Simulation summary

Formula, Space group, System, Functional, Remark, Result
PdNiSi2, "P4mm, no. 99", "(110)-oriented surface, 4.6 Å thick film", DFT (PBE), -, work function φ 4.75 eV
RuNi, -, "(100)-cut slab, ≈8-Å-thick layer, film plane {111} in the underlying cubic frame, outermost Ni exchanged for Co", DFT-LDA, -, mean nearest-neighbour distance 2.495 Å; separation of the outermost nuclei along the surface normal 6.192 Å; minimum distance d_min from a substitution site to any atom in the rest of the slab 2.487 Å
Zn2SiGeN4, "Pc, no. 7", -, DFT (PBE), -, CBM effective mass 0.26 mₑ
Bi2InSbTe6, -, "neutral bismuth vacancy (site 1 of 2) in a sheet, 20-atom host supercell, chemical potentials taken from the elemental phases", DFT (PBEsol), -, defect formation energy 1.88 eV
NbS2, -, "neutral sulfur vacancy in a sheet, 36-site supercell", DFT (PBEsol), "doubtful: the average over energy may be far from the value at the Fermi level itself, and can even change the other way", "near-Fermi-level density of states (DOS, window half-width ≈ 0.4 eV) 0.542 states/eV per atom"
ZnCdTiSnO6, "R3, no. 146", -, DFT-LDA, -, CBM effective mass 0.38 mₑ
L12 PtAu3, Pm-3m, -, DFT-LDA, doubtful, "near-Fermi-level density of states (DOS, window half-width ≈ 0.4 eV) 0.438 states/eV per atom"
WGeSi, I4mm, "(100) surface, 8.2 Å film", DFT-LDA, -, "near-Fermi-level density of states (DOS, window half-width ≈ 0.2 eV) 0.562 states/eV per atom"
Mg2Pt3O8, R-3m, "In substituting for Mg, 1 in 4", MACE-MPA-0 (machine-learned potential), -, substitutional energy 2.30 eV
Li2TaNbO6, Amm2, -, DFT (PBE), -, volume per atom 14.4 Å^3/atom
millerite (NiS), "R3m, no. 160", "(11-20)-oriented surface, 9.4 Å thick film", DFT (PBEsol), -, surface energy σ 0.81 J/m²
SnSi3, C2/m, "(100) surface, 6.6 Å film, hydrogen-capped", r2SCAN meta-GGA, -, electron affinity 3.48 eV
TiAl2, -, "(001) film, about 12 Å thick", DFT-LDA, -, "near-Fermi-level density of states (DOS, window half-width ≈ 0.2 eV) 0.466 states/eV per atom"
TiVMnFe, "P4mm, no. 99", "(110)-oriented surface, 4.1 Å thick film", DFT (PBEsol), doubtful, work function φ 4.49 eV
Ga4Al2P5As, Pmm2, "neutral Ga-on-P antisite (site 2 of 5), 48-atom cell, from the pure elements", DFT (PBEsol), -, defect formation energy 2.56 eV
Y2O3, "R-3c, no. 167", "(0001)-oriented surface, 7.6 Å thick film", DFT (PBE), -, valence band maximum below the vacuum level 3.99 eV